According to HSE06 hybrid DFT, W on Si's site near the interface of pseudomorphic Si0.75Ge0.25 on Si(001) (2.0 Å into the Si from interface 1, at a site bonded to 4 Si) (remark: one site in one model; shallow levels aren't counted) has a most stable defect charge state with the Fermi energy at the valence-band maximum of Si0.75Ge0.25 of 0.00 e and a charge state with the lowest formation energy for EF at the CBM of Si0.75Ge0.25 of -1 e.
At the HISS level, a silicon vacancy (V_Si) near the interface of SiO2 with (110)-oriented Si0.75Ge0.25 coherently strained to silicon (8.7 Å into the Si0.75Ge0.25 from interface 1, at a site bonded to 3 Ge + 1 Si) (remark: one site in one model; shallow levels aren't counted) shows a most stable defect charge state with the Fermi energy at the valence-band maximum of Si0.75Ge0.25 of 1 e and a charge state with the lowest formation energy for EF at the CBM of Si0.75Ge0.25 of -1 e.